DFT results

* H2AsPZrO6 (space group P3m1): r2SCAN+D3(BJ) (remark: doubtful: the cell and its end members may not have kept one structure) energy of mixing from H2P2ZrO6 and H2As2ZrO6 in the P-3m1 structure 1.886 meV/atom